We ran r²SCAN+rVV10 on the reaction O-H* + AsH3 → O-AsH2* + H2 on methylated amorphous SiO2 with 2.8 × 10¹⁴ Si-CH3/cm² and 1.4 × 10¹⁴ OH/cm² (SiOCH model) (in-plane cell area 1.45 nm²) (remark: one patch of a glass that a learned potential made; the slab may have a lower form) and found that its As-O distance of the bond formed in the reaction, in the product geometry is 1.80 angstrom. We ran r²SCAN+rVV10 on the reaction O-H* + AsH3 → O-AsH2* + H2 on amorphous HfO2 with 6.7 OH per nm² (1.19 nm² cell) (remark: one patch of a glass that a learned potential made) and found that its As-O distance of the bond formed in the reaction, in the product geometry is 1.78 angstrom.